Relaxed structures from a DFT study of an As vacancy near the interface of HfO2 on In-terminated InAs(001)

They can include metastable forms and reference structures, such as a clean host or a free molecule. Learned potentials proposed many of the starting structures, and made any amorphous part.

A periodic cell (As39H2Hf42In48O95, charge -2, net moment 1 μB), relaxed in r2SCAN:
226
Lattice="12.2171 0 0 0 12.2171 0 -0.5656 0.4822 28.2393" pbc="T T T"
O 0.908 0.729 0.041
In 5.904 3.252 0.236
In 12.069 2.753 0.266
In 8.623 6.881 0.411
In 9.292 11.904 0.448
In 2.86 0.073 0.775
In 2.761 6.528 0.772
As 10.67 7.955 1.615
As 1.216 4.631 1.727
As 7.388 4.892 1.71
As 10.378 1.615 1.846
As 7.353 10.79 1.778
As 4.567 1.656 1.935
As 4.535 8.031 1.877
As 1.297 10.659 2.054
In 11.917 6.23 3.245
In 2.895 3.223 3.273
In 8.867 3.291 3.296
In 9.014 9.277 3.258
In 12.002 0.128 3.388
In 5.922 6.333 3.384
In 5.979 0.099 3.464
In 2.901 9.259 3.553
As 1.361 1.694 4.823
As 10.447 4.723 4.848
As 4.38 4.752 4.829
As 7.46 1.714 4.912
As 1.277 7.664 4.871
As 7.502 7.816 4.879
As 10.415 10.852 4.862
As 4.435 10.843 5.002
In 11.967 9.3 6.347
In 2.843 0.179 6.438
In 5.882 3.225 6.417
In 12.038 3.201 6.373
In 2.849 6.191 6.422
In 8.97 6.263 6.44
In 8.958 0.159 6.464
In 5.968 9.293 6.492
As 10.531 1.671 7.936
As 1.27 4.75 7.945
As 7.388 4.768 7.947
As 10.555 7.737 7.937
As 4.341 7.784 7.909
As 1.346 10.767 7.863
As 4.349 1.72 7.972
As 7.491 10.818 8.032
In 9.038 3.3 9.418
In -0.18 12.246 9.403
In 2.816 3.29 9.49
In 5.807 6.28 9.484
In 2.46 8.904 9.52
In 9.071 9.231 9.517
In 5.818 12.308 9.478
In 0.242 6.675 9.585
As 7.45 1.716 10.828
As 10.574 4.964 10.849
As 1.265 1.657 10.912
As 4.242 10.628 10.853
As 7.405 7.761 11.024
As 4.114 4.999 11.092
As 10.81 10.547 11.06
In 9.043 12.218 12.151
In 11.905 3.256 12.327
In 5.905 3.384 12.278
In 2.828 12.285 12.327
In 8.965 6.242 12.545
In 5.877 9.336 12.53
In 2.345 6.745 12.662
In 0.322 9.013 12.861
As 4.465 1.674 13.613
As 10.237 1.702 13.708
As 7.678 10.813 13.855
As 1.192 4.635 14.014
As 7.34 4.683 14.097
As 10.532 7.653 14.195
As 4.274 7.965 14.184
As 1.545 11.064 14.271
In 5.992 12.386 15.073
In 3.052 3.178 15.174
In 11.839 0.436 15.282
In 5.583 6.092 15.45
In 8.511 2.706 15.47
In 11.454 5.528 15.5
In 9.339 9.532 15.603
In 3.267 9.757 15.923
O 11.037 10.823 16.04
O 3.918 4.887 16.057
O 10.019 4.125 16.156
O 5.209 10.842 16.228
O 6.677 1.701 16.437
O 2.723 1.743 16.597
O -0.156 2.015 16.788
H 8.267 9.363 16.954
O 9.413 1.68 17.187
O 1.568 9.267 17.307
O 5.608 6.339 17.642
O 10.921 8.353 17.616
O 11.766 5.361 17.695
O 8.425 6.539 17.661
Hf -0.28 10.11 17.708
Hf 10.693 3.217 17.827
O 4.132 9.085 17.811
Hf 1.453 1.711 18.009
Hf 3.864 5.293 18.049
Hf 5.692 10.38 18.168
Hf 5.839 1.822 18.262
O 4.696 3.368 18.31
O 0.789 11.957 18.287
O 2.27 3.922 18.543
Hf 10.234 6.724 18.498
O 7.532 11.409 18.541
O 4.9 12.298 18.493
O 10.125 10.908 18.63
O 2.291 6.547 18.685
Hf 9.083 0.498 18.802
Hf 7.062 6.81 18.987
O 6.909 8.889 19
Hf 2.57 8.691 19.057
O 0.101 3.093 19.21
O 9.738 4.593 19.167
O 7.546 2.038 19.267
Hf 0.757 5.163 19.425
O 2.593 1.301 19.67
O 10.02 2.124 19.651
O 0.454 9.631 19.667
Hf 8.644 9.961 19.716
O 2.896 10.596 19.758
O 9.022 7.785 19.866
O 4.35 5.127 20.04
O 11.756 6.862 19.978
O 7.221 5.081 20.079
Hf 3.465 3.233 20.224
O 4.343 7.918 20.173
O 5.336 10.469 20.241
Hf 8.458 3.51 20.323
O 5.039 1.906 20.427
Hf 1.213 11.516 20.375
Hf 4.231 12.135 20.454
O 11.717 12.532 20.576
O 8.988 11.852 20.761
O 2.129 4.92 20.98
Hf 11.528 2.387 21.103
O 1.837 7.873 21.102
O 10.219 9.544 21.239
Hf -0.06 8.428 21.254
O -0.299 4.545 21.392
Hf 3.453 6.522 21.395
O 6.875 7.314 21.474
Hf 5.61 8.914 21.485
O 7.669 9.771 21.692
O 1.223 2.531 21.819
O 2.637 12.185 21.819
O 5.805 12.359 21.891
O 9.715 3.244 21.993
O 6.962 3.298 22.032
O 8.873 5.861 22.041
Hf 8.872 7.965 22.009
Hf 10.569 11.519 22.082
O 0.395 10.462 22.165
O 3.72 2.939 22.273
Hf 6.896 5.317 22.327
O 4.99 5.627 22.499
Hf 5.496 1.975 22.586
O 10.855 7.455 22.646
O 11.182 1.178 22.711
Hf 10.556 5.106 22.808
O 4.219 8.075 22.766
Hf 1.411 4.48 22.874
Hf 7.157 11.419 23.135
Hf 2.311 1.464 23.216
O 5.584 10.121 23.224
O 2.724 5.898 23.303
O 9.036 12.266 23.426
O 0.082 5.647 23.832
Hf 9.836 1.955 23.986
O 8.601 8.069 23.972
O 10.837 10.625 24.045
O 4.082 1.064 24.077
O 6.695 1.073 24.072
O 11.093 3.523 24.128
O 1.01 0.429 24.339
O 1.873 3.174 24.31
O 6.847 5.362 24.34
Hf 4.523 6.157 24.415
Hf 0.721 10.597 24.363
Hf 4.265 9.268 24.547
O 9.825 5.752 24.674
O 0.386 8.591 24.692
O 2.743 10.591 24.701
Hf 10.591 7.838 24.8
O 8.379 3.041 24.871
O 7.753 10.544 24.949
O 5.759 7.827 25.053
O 3.19 7.662 25.251
O 4.128 4.545 25.394
O 10.641 0.961 25.529
Hf 9.606 11.215 25.649
Hf 11.579 4.818 25.717
Hf 7.472 8.596 25.718
Hf 6.999 1.834 25.933
Hf 8.252 4.882 25.884
O 9.705 9.143 26.038
O 5.046 10.441 26.048
Hf 3.907 12.258 25.988
Hf 1.353 7.376 26.101
O 1.371 5.345 26.184
O 11.527 6.83 26.249
Hf 0.349 1.003 26.296
Hf 2.539 3.672 26.282
O 0.222 11.112 26.316
O 2.428 1.457 26.456
O 8.217 0.504 26.631
O 0.26 3.128 26.57
O 8.095 6.769 26.602
O 5.279 1.26 26.676
O 6.902 3.647 26.956
O 10.018 4.353 26.952
H 2.894 6.721 27.412
O 1.02 8.458 27.738
O 6.927 8.907 27.655
O 10.082 11.192 27.661
O 3.483 11.492 27.836
O 3.392 4.065 27.968
In -0.414 10.012 28.181
In 5.17 10.108 28.218

A periodic cell (As39H2Hf42In48O95, charge -1), relaxed in r2SCAN:
226
Lattice="12.2171 0 0 0 12.2171 0 -0.5656 0.4822 28.2393" pbc="T T T"
O 0.925 0.713 0.047
In 5.911 3.242 0.236
In 12.096 2.729 0.283
In 8.637 6.876 0.41
In 9.309 11.881 0.46
In 2.878 0.065 0.778
In 2.799 6.49 0.767
As 10.696 7.934 1.618
As 1.252 4.6 1.747
As 7.407 4.876 1.718
As 7.387 10.752 1.808
As 4.588 1.644 1.949
As 10.409 1.581 1.87
As 4.569 7.999 1.881
As 1.323 10.634 2.05
In 11.946 6.207 3.241
In 2.918 3.188 3.31
In 8.893 3.271 3.293
In 9.067 9.249 3.286
In 12.029 0.079 3.407
In 5.959 6.315 3.406
In 6.002 0.076 3.463
In 2.925 9.225 3.541
As 10.489 4.695 4.848
As 1.4 1.618 4.862
As 7.499 1.68 4.908
As 4.377 4.764 4.857
As 1.298 7.648 4.885
As 7.569 7.778 4.914
As 10.504 10.771 4.929
As 4.462 10.799 4.997
In 9.007 0.11 6.44
In 5.903 3.209 6.367
In 12.071 3.16 6.355
In 2.841 6.203 6.466
In 9.075 6.247 6.475
In 12.055 9.226 6.47
In 6.012 9.27 6.477
In 2.857 12.28 6.479
As 10.573 1.617 7.923
As 4.383 1.675 7.907
As 7.445 4.724 7.892
As 4.394 7.778 7.931
As 1.266 4.712 7.96
As 7.541 10.789 8.024
As 10.654 7.659 8.095
As 1.447 10.645 8.051
In 2.859 3.22 9.417
In 8.998 3.185 9.357
In 5.894 6.228 9.425
In -0.112 12.26 9.426
In 5.918 12.366 9.411
In 9.04 9.161 9.545
In 0.01 6.22 9.845
In 2.941 9.089 9.789
As 1.259 1.711 10.922
As 7.421 1.74 10.853
As 10.334 4.742 10.982
As 4.214 4.894 10.96
As 10.684 10.662 11.039
As 4.484 10.859 10.996
As 7.347 7.772 11.055
In 2.33 6.813 11.674
In 8.928 12.256 12.202
In 5.918 3.392 12.332
In 2.853 12.409 12.328
In 11.901 3.237 12.442
In 8.859 6.252 12.582
In 5.887 9.333 12.677
In -0.265 9.64 13.204
As 4.456 1.734 13.694
As 10.183 1.7 13.751
As 1.248 4.828 13.836
As 4.034 7.936 13.994
As 7.695 10.806 13.964
As 7.269 4.748 14.171
As 10.495 7.626 14.222
As 1.585 11.21 14.311
In 2.938 3.274 15.131
In 5.97 12.392 15.114
In 11.79 0.489 15.343
In 5.414 6.181 15.394
In 8.484 2.76 15.503
In 11.557 5.478 15.492
In 9.342 9.464 15.736
In 3.273 9.669 15.906
O 11.087 10.765 15.962
O 10.038 4.158 16.143
O 3.838 4.925 16.075
O 5.16 10.828 16.227
O 6.676 1.715 16.452
O 2.653 1.818 16.549
O -0.174 2.044 16.802
H 8.198 9.329 17.017
O 9.403 1.716 17.192
O 1.572 9.265 17.292
O 5.583 6.364 17.612
O 8.421 6.556 17.64
O 10.89 8.381 17.581
O 11.775 5.373 17.69
Hf -0.257 10.13 17.704
Hf 10.678 3.251 17.84
O 4.136 9.056 17.806
Hf 1.449 1.752 18.013
Hf 3.86 5.303 18.064
Hf 5.673 10.384 18.175
Hf 5.832 1.84 18.277
O 4.682 3.379 18.312
O 0.777 11.972 18.256
Hf 10.228 6.737 18.484
O 7.521 11.414 18.531
O 4.897 12.31 18.488
O 2.26 3.926 18.565
O 10.115 10.927 18.573
O 2.284 6.554 18.695
Hf 9.069 0.517 18.802
Hf 7.049 6.814 18.959
O 6.893 8.894 19.009
Hf 2.573 8.691 19.064
O 0.088 3.112 19.21
O 9.731 4.621 19.165
O 7.54 2.054 19.279
Hf 0.752 5.18 19.442
O 2.588 1.296 19.659
O 10.011 2.145 19.655
O 0.454 9.641 19.651
Hf 8.644 9.969 19.701
O 2.894 10.607 19.737
O 9.016 7.793 19.851
O 11.749 6.883 19.961
O 4.346 5.13 20.056
O 7.213 5.098 20.065
Hf 3.455 3.244 20.243
O 4.336 7.925 20.177
O 5.326 10.477 20.241
Hf 8.452 3.53 20.333
O 5.03 1.915 20.43
Hf 1.217 11.532 20.363
Hf 4.229 12.147 20.455
O 11.72 12.546 20.56
O 9.004 11.856 20.734
O 2.125 4.938 20.994
Hf 11.53 2.395 21.104
O 1.833 7.885 21.1
Hf -0.065 8.441 21.25
O 10.223 9.552 21.218
O -0.301 4.558 21.393
Hf 3.452 6.533 21.41
O 6.875 7.323 21.489
Hf 5.613 8.921 21.486
O 7.675 9.783 21.68
O 1.235 2.543 21.809
O 2.635 12.191 21.813
O 5.809 12.367 21.891
O 9.718 3.248 21.999
O 6.963 3.311 22.028
O 8.875 5.86 22.029
Hf 8.872 7.97 21.999
Hf 10.575 11.525 22.075
O 0.397 10.472 22.151
O 3.726 2.946 22.286
Hf 6.894 5.33 22.335
O 4.988 5.636 22.511
Hf 5.502 1.98 22.594
O 10.857 7.46 22.636
O 11.196 1.179 22.707
Hf 10.553 5.109 22.812
O 4.216 8.086 22.767
Hf 1.408 4.489 22.888
Hf 7.158 11.423 23.142
Hf 2.313 1.47 23.217
O 5.593 10.121 23.226
O 2.722 5.904 23.319
O 9.039 12.274 23.402
O 0.078 5.657 23.84
Hf 9.846 1.953 23.985
O 8.608 8.069 23.964
O 10.843 10.63 24.037
O 4.083 1.063 24.077
O 6.698 1.072 24.081
O 11.105 3.523 24.129
O 1.016 0.428 24.342
O 1.871 3.174 24.316
O 6.851 5.358 24.344
Hf 4.525 6.155 24.428
Hf 0.728 10.595 24.358
Hf 4.27 9.268 24.55
O 9.825 5.749 24.676
O 0.392 8.591 24.693
O 2.75 10.593 24.703
Hf 10.599 7.832 24.795
O 8.39 3.033 24.878
O 7.767 10.546 24.95
O 5.766 7.826 25.053
O 3.198 7.664 25.259
O 4.132 4.542 25.407
O 10.647 0.953 25.528
Hf 11.578 4.813 25.727
Hf 7.482 8.593 25.713
Hf 9.62 11.209 25.656
Hf 7.014 1.826 25.944
Hf 8.258 4.877 25.89
O 9.715 9.137 26.034
O 5.059 10.441 26.049
Hf 3.919 12.257 25.989
Hf 1.358 7.369 26.101
O 1.372 5.337 26.193
Hf 0.357 0.995 26.297
Hf 2.543 3.666 26.289
O 11.531 6.828 26.25
O 0.229 11.103 26.314
O 2.435 1.449 26.463
O 8.227 0.492 26.648
O 0.262 3.118 26.58
O 8.098 6.766 26.604
O 5.287 1.264 26.679
O 6.91 3.641 26.964
O 10.02 4.351 26.959
H 2.916 6.705 27.402
O 1.039 8.436 27.748
O 6.943 8.906 27.656
O 10.1 11.175 27.667
O 3.511 11.488 27.846
O 3.395 4.05 27.981
In -0.393 9.997 28.175
In 5.191 10.101 28.22

A periodic cell (As39H2Hf42In48O95, charge -1), relaxed in r2SCAN:
226
Lattice="12.2171 0 0 0 12.2171 0 -0.5656 0.4822 28.2393" pbc="T T T"
O 0.889 0.722 0.042
In 5.903 3.249 0.217
In 12.045 2.742 0.252
In 8.62 6.879 0.405
In 9.295 11.889 0.445
In 2.865 0.091 0.737
In 2.775 6.51 0.763
As 10.674 7.943 1.608
As 1.22 4.613 1.713
As 7.391 4.88 1.709
As 7.366 10.767 1.788
As 10.382 1.593 1.86
As 4.578 1.652 1.927
As 4.556 8.011 1.872
As 1.321 10.651 2.025
In 11.906 6.195 3.218
In 2.91 3.222 3.252
In 8.869 3.278 3.287
In 9.037 9.264 3.258
In 5.992 0.092 3.447
In 12.01 0.081 3.368
In 5.931 6.316 3.386
In 2.916 9.25 3.52
As 1.365 1.67 4.784
As 4.37 4.755 4.842
As 1.278 7.65 4.829
As 7.472 1.696 4.909
As 10.454 4.701 4.85
As 7.553 7.771 4.885
As 10.453 10.804 4.892
As 4.453 10.819 4.989
In 12.04 3.154 6.344
In 8.971 0.13 6.446
In 2.871 0.199 6.377
In 5.892 3.221 6.39
In 2.761 6.155 6.403
In 11.964 9.183 6.363
In 6.036 9.284 6.436
In 9.034 6.248 6.486
As 4.417 7.689 7.844
As 1.291 10.817 7.82
As 10.535 1.637 7.926
As 4.371 1.699 7.944
As 1.247 4.682 7.939
As 7.389 4.757 7.934
As 7.523 10.783 8.032
As 10.644 7.653 8.055
In 3.145 9.546 9.123
In 8.993 3.234 9.383
In 5.912 12.37 9.434
In 2.856 3.274 9.463
In 5.85 6.228 9.543
In 9.104 9.202 9.536
In 12.011 12.267 9.473
In 0.196 6.376 9.792
As 1.252 1.7 10.908
As 7.458 1.704 10.874
As 10.427 4.842 10.906
As 7.408 7.765 11.042
As 4.4 10.807 11.014
As 4.113 4.972 11.08
As 10.805 10.544 11.086
In 9.02 12.174 12.18
In 5.898 3.397 12.292
In 2.059 6.768 12.326
In 11.842 3.215 12.38
In 2.758 12.375 12.391
In 8.915 6.23 12.599
In 5.899 9.245 12.653
In 0.309 9.113 12.952
As 4.463 1.7 13.638
As 10.187 1.667 13.741
As 1.157 4.69 13.943
As 7.67 10.791 13.904
As 7.295 4.695 14.135
As 4.098 7.914 14.084
As 10.514 7.657 14.2
As 1.537 11.128 14.338
In 3.018 3.236 15.143
In 5.979 12.387 15.092
In 11.809 0.459 15.327
In 5.505 6.149 15.424
In 8.486 2.719 15.493
In 11.446 5.536 15.501
In 9.351 9.498 15.674
In 3.275 9.726 15.916
O 11.032 10.818 16.043
O 3.875 4.915 16.058
O 10.011 4.131 16.15
O 5.2 10.83 16.226
O 6.67 1.705 16.442
O 2.678 1.802 16.561
O -0.173 2.036 16.8
H 8.228 9.366 16.983
O 9.401 1.694 17.198
O 1.566 9.267 17.306
O 5.593 6.349 17.628
O 10.9 8.369 17.6
O 11.759 5.368 17.69
O 8.42 6.548 17.654
Hf -0.273 10.122 17.714
Hf 10.678 3.235 17.836
O 4.133 9.076 17.808
Hf 1.448 1.743 18.006
Hf 3.858 5.296 18.055
Hf 5.688 10.381 18.172
Hf 5.834 1.832 18.273
O 4.683 3.372 18.305
O 0.781 11.972 18.276
Hf 10.227 6.735 18.497
O 7.528 11.413 18.546
O 4.898 12.303 18.487
O 2.26 3.924 18.553
O 10.12 10.917 18.631
O 2.285 6.549 18.69
Hf 9.078 0.506 18.813
Hf 7.051 6.811 18.974
O 6.899 8.889 19.01
Hf 2.57 8.693 19.059
O 0.09 3.106 19.211
O 9.73 4.61 19.172
O 7.542 2.049 19.276
Hf 0.751 5.175 19.432
O 2.588 1.298 19.66
O 10.014 2.137 19.658
O 0.451 9.641 19.666
Hf 8.641 9.965 19.718
O 2.894 10.6 19.752
O 9.018 7.791 19.865
O 4.345 5.125 20.047
O 11.752 6.875 19.972
O 7.212 5.09 20.077
Hf 3.454 3.237 20.234
O 4.341 7.917 20.172
O 5.331 10.473 20.24
Hf 8.453 3.521 20.333
O 5.031 1.912 20.426
Hf 1.214 11.533 20.362
Hf 4.229 12.14 20.451
O 11.711 12.539 20.572
O 8.982 11.858 20.769
O 2.123 4.931 20.987
Hf 11.527 2.392 21.106
O 1.835 7.88 21.101
O 10.218 9.548 21.239
Hf -0.062 8.438 21.256
O -0.302 4.551 21.396
Hf 3.45 6.528 21.401
O 6.874 7.317 21.486
Hf 5.609 8.916 21.483
O 7.67 9.772 21.69
O 1.231 2.539 21.81
O 2.636 12.193 21.813
O 5.805 12.364 21.888
O 9.715 3.243 22.002
O 6.961 3.305 22.031
O 8.873 5.858 22.038
Hf 8.872 7.965 22.006
Hf 10.572 11.523 22.082
O 0.397 10.47 22.163
O 3.722 2.944 22.28
Hf 6.892 5.325 22.329
O 4.987 5.633 22.508
Hf 5.498 1.979 22.587
O 10.855 7.455 22.644
O 11.194 1.179 22.715
Hf 10.555 5.109 22.811
O 4.213 8.083 22.764
Hf 1.409 4.484 22.882
Hf 7.161 11.421 23.125
Hf 2.311 1.468 23.212
O 5.588 10.125 23.222
O 2.722 5.901 23.313
O 9.041 12.269 23.431
O 0.081 5.654 23.838
Hf 9.841 1.958 23.983
O 8.604 8.065 23.972
O 10.842 10.626 24.044
O 4.079 1.067 24.081
O 6.695 1.074 24.071
O 11.102 3.525 24.131
O 1.02 0.431 24.347
O 1.873 3.173 24.316
O 6.851 5.357 24.344
Hf 4.52 6.155 24.423
Hf 0.727 10.597 24.355
Hf 4.269 9.269 24.541
O 9.825 5.749 24.68
O 0.39 8.592 24.691
O 2.749 10.593 24.701
Hf 10.595 7.837 24.798
O 8.385 3.037 24.878
O 7.757 10.542 24.941
O 5.762 7.826 25.049
O 3.195 7.664 25.255
O 4.13 4.544 25.409
O 10.64 0.96 25.532
Hf 9.607 11.213 25.642
Hf 11.583 4.818 25.721
Hf 7.475 8.596 25.71
Hf 7.002 1.828 25.932
Hf 8.251 4.882 25.88
O 9.709 9.142 26.036
O 5.055 10.444 26.043
Hf 3.913 12.257 25.982
Hf 1.356 7.375 26.096
O 1.374 5.344 26.187
Hf 0.345 0.999 26.292
Hf 2.537 3.669 26.287
O 11.529 6.832 26.25
O 0.228 11.108 26.314
O 2.43 1.448 26.488
O 8.215 0.495 26.637
O 0.266 3.126 26.572
O 8.092 6.766 26.605
O 5.28 1.264 26.677
O 6.904 3.644 26.957
O 10.026 4.345 26.963
H 2.909 6.715 27.406
O 1.028 8.448 27.741
O 6.93 8.908 27.653
O 10.087 11.182 27.66
O 3.5 11.483 27.839
O 3.384 4.062 27.982
In -0.405 10.007 28.159
In 5.178 10.105 28.207

A periodic cell (As39H2Hf42In48O95, charge -1), relaxed in r2SCAN:
226
Lattice="12.2171 0 0 0 12.2171 0 -0.5656 0.4822 28.2393" pbc="T T T"
O 0.879 0.732 0.041
In 12.039 2.76 0.248
In 5.903 3.259 0.227
In 8.625 6.885 0.409
In 9.29 11.9 0.453
In 2.858 0.099 0.736
In 2.757 6.525 0.778
As 10.665 7.961 1.624
As 1.208 4.625 1.727
As 7.39 4.895 1.711
As 7.347 10.787 1.783
As 10.37 1.619 1.85
As 4.566 1.661 1.929
As 4.533 8.031 1.879
As 1.307 10.683 2.044
In 11.91 6.226 3.235
In 2.893 3.219 3.263
In 8.858 3.29 3.294
In 9.006 9.28 3.257
In 12.002 0.138 3.375
In 5.917 6.332 3.374
In 5.972 0.101 3.456
In 2.898 9.27 3.539
As 1.358 1.697 4.832
As 4.388 4.739 4.825
As 10.442 4.723 4.848
As 7.452 1.714 4.913
As 1.273 7.67 4.858
As 7.489 7.818 4.882
As 10.403 10.872 4.853
As 4.429 10.848 5.003
In 11.961 9.316 6.303
In 2.848 0.186 6.438
In 5.884 3.219 6.422
In 12.022 3.197 6.371
In 2.851 6.187 6.382
In 8.95 6.25 6.425
In 8.948 0.169 6.465
In 5.966 9.307 6.488
As 1.312 10.784 7.849
As 10.531 1.667 7.945
As 1.3 4.734 7.928
As 4.36 7.746 7.889
As 10.506 7.79 7.892
As 4.337 1.731 7.984
As 7.383 4.77 7.957
As 7.489 10.82 8.039
In 9.055 3.318 9.409
In 0.221 6.709 9.393
In 2.444 8.879 9.376
In 12.022 12.249 9.432
In 2.823 3.295 9.527
In 5.811 6.269 9.511
In 9.064 9.252 9.546
In 5.796 12.294 9.461
As 7.45 1.714 10.819
As 10.623 5.004 10.838
As 4.198 10.587 10.846
As 1.265 1.658 10.923
As 7.408 7.762 11.032
As 4.114 5.007 11.122
As 10.815 10.543 11.086
In 9.041 12.224 12.159
In 11.924 3.275 12.335
In 5.91 3.375 12.287
In 2.816 12.272 12.335
In 8.986 6.257 12.546
In 5.873 9.333 12.534
In 2.404 6.742 12.753
In 0.322 9.001 12.901
As 4.468 1.658 13.608
As 10.244 1.716 13.7
As 7.677 10.81 13.853
As 1.21 4.637 14.034
As 7.358 4.681 14.087
As 10.54 7.65 14.212
As 4.309 7.974 14.226
As 1.538 11.06 14.282
In 5.998 12.384 15.082
In 3.075 3.171 15.185
In 11.829 0.444 15.293
In 8.519 2.706 15.478
In 11.464 5.526 15.517
In 5.616 6.082 15.469
In 9.347 9.527 15.626
In 3.266 9.769 15.944
O 11.037 10.826 16.038
O 3.94 4.883 16.053
O 10.025 4.125 16.156
O 5.205 10.845 16.231
O 6.683 1.706 16.433
O 2.728 1.734 16.595
O -0.148 2.019 16.784
H 8.233 9.36 16.939
O 9.424 1.677 17.184
O 1.57 9.268 17.31
O 5.616 6.336 17.645
O 10.915 8.355 17.605
O 11.77 5.361 17.696
O 8.427 6.542 17.662
Hf -0.278 10.112 17.715
Hf 10.697 3.218 17.834
O 4.137 9.085 17.816
Hf 1.458 1.71 18.011
Hf 3.868 5.293 18.052
Hf 5.696 10.381 18.175
Hf 5.843 1.823 18.266
O 4.698 3.366 18.308
O 0.79 11.958 18.285
O 2.275 3.923 18.542
Hf 10.236 6.726 18.503
O 7.537 11.41 18.539
O 4.905 12.299 18.495
O 10.126 10.903 18.627
O 2.294 6.547 18.684
Hf 9.088 0.497 18.804
Hf 7.067 6.811 18.995
O 6.913 8.891 19.005
Hf 2.574 8.69 19.066
O 0.107 3.092 19.209
O 9.741 4.595 19.166
O 7.553 2.039 19.265
Hf 0.763 5.165 19.43
O 10.025 2.127 19.65
O 2.597 1.302 19.671
O 0.455 9.631 19.669
Hf 8.645 9.963 19.724
O 2.898 10.597 19.758
O 9.025 7.785 19.869
O 4.355 5.128 20.038
O 11.759 6.865 19.978
O 7.225 5.081 20.083
Hf 3.47 3.232 20.226
O 4.345 7.918 20.176
O 5.339 10.47 20.244
Hf 8.461 3.51 20.326
O 5.045 1.907 20.427
Hf 1.216 11.515 20.379
Hf 4.234 12.137 20.457
O 11.719 12.532 20.575
O 8.993 11.854 20.759
O 2.135 4.919 20.982
Hf 11.533 2.385 21.106
O 1.841 7.873 21.102
O 10.222 9.544 21.241
Hf -0.058 8.427 21.259
O -0.295 4.546 21.392
Hf 3.458 6.522 21.399
O 6.878 7.314 21.476
Hf 5.612 8.915 21.49
O 7.673 9.773 21.697
O 1.228 2.532 21.82
O 2.639 12.184 21.82
O 5.804 12.36 21.897
O 9.719 3.241 21.995
O 6.968 3.298 22.034
O 8.878 5.861 22.045
Hf 8.876 7.965 22.013
Hf 10.571 11.519 22.085
O 0.398 10.463 22.168
O 3.724 2.937 22.274
Hf 6.9 5.317 22.33
O 4.995 5.626 22.504
Hf 5.502 1.977 22.59
O 11.189 1.175 22.715
O 10.858 7.456 22.65
Hf 10.561 5.106 22.809
O 4.22 8.074 22.769
Hf 1.416 4.477 22.877
Hf 7.156 11.42 23.143
Hf 2.314 1.463 23.216
O 5.586 10.12 23.228
O 2.728 5.896 23.307
O 9.036 12.268 23.422
O 0.087 5.647 23.832
Hf 9.835 1.956 23.981
O 8.603 8.069 23.977
O 10.838 10.626 24.048
O 4.081 1.066 24.086
O 6.696 1.073 24.079
O 11.096 3.523 24.129
O 1.019 0.431 24.348
O 1.878 3.172 24.316
O 6.855 5.36 24.344
Hf 4.523 6.155 24.42
Hf 0.722 10.598 24.366
Hf 4.265 9.266 24.548
O 9.83 5.75 24.678
O 0.388 8.594 24.699
O 2.744 10.589 24.706
Hf 10.593 7.84 24.804
O 8.384 3.039 24.879
O 7.756 10.545 24.954
O 5.761 7.825 25.056
O 3.192 7.66 25.257
O 4.133 4.544 25.404
O 10.636 0.962 25.529
Hf 11.587 4.82 25.715
Hf 7.473 8.597 25.718
Hf 9.608 11.215 25.654
Hf 7.001 1.833 25.94
Hf 8.255 4.884 25.882
O 9.707 9.144 26.044
O 5.05 10.443 26.047
Hf 3.91 12.258 25.987
Hf 1.354 7.381 26.107
O 1.377 5.349 26.185
Hf 0.341 1.007 26.294
Hf 2.539 3.674 26.287
O 11.53 6.831 26.253
O 0.218 11.115 26.32
O 2.428 1.451 26.49
O 8.216 0.501 26.641
O 0.268 3.132 26.57
O 8.098 6.769 26.607
O 5.279 1.261 26.683
O 6.905 3.65 26.961
O 10.029 4.349 26.96
H 2.895 6.725 27.421
O 6.926 8.908 27.659
O 10.081 11.188 27.67
O 1.016 8.459 27.75
O 3.488 11.484 27.84
O 3.388 4.071 27.978
In -0.409 10.022 28.18
In 5.171 10.108 28.213
